Simulation summary

interstitial P at the Σ7 (321)[-111] symmetric tilt grain boundary in bcc W, one P atom per 0.38 nm² of GB area, tension normal to the GB at 0 K, lateral lattice parameters fixed, 60-site bicrystal, minimum width 5.5 Å, GB spacing 13 Å by DFT-PBEsol (remark: not checked against measurements; too small to tell from the scatter between runs) => theoretical tensile strength change compared with the solute-free boundary -5.5 %
Re substituting for Mo at the Σ9 (114)[1-10] symmetric tilt grain boundary in bcc Mo, one Re atom per 0.21 nm² of GB area, tension normal to the GB at 0 K, lateral lattice parameters fixed, 36-site bicrystal, minimum width 4.5 Å, GB spacing 14 Å by RPBE (remark: not checked against measurements) => theoretical tensile strength change compared with the solute-free boundary 16.5 %
Pb substituting for Cu at the Σ5 (310)[001] symmetric tilt grain boundary in fcc Cu, one Pb atom per 0.20 nm² of boundary, pulled along its normal at 0 K with the lateral lattice held, 40-site bicrystal 3.6 Å across at its narrowest with boundaries 12 Å apart by DFT-PBEsol (remark: not checked against measurements) => theoretical tensile strength change compared with the solute-free boundary -30.3 %